Simulation summary

HSE06@PBE gives an In substitutional on Al in GaAlPAs (R3m, #160) (sublattice concentration 1/7) a calculated widest band gap in the vicinity of the Fermi level of 1.821 eV and a calculated highest occupied to lowest unoccupied eigenvalue gap of 1.821 eV.

LDA gives a slab cut parallel to the (110) plane of intermetallic TaNi$_{2}$ (approximately 11 Å thick, with Al on the outermost Ni sites) a calculated E$_{g}$ of 0.00 eV.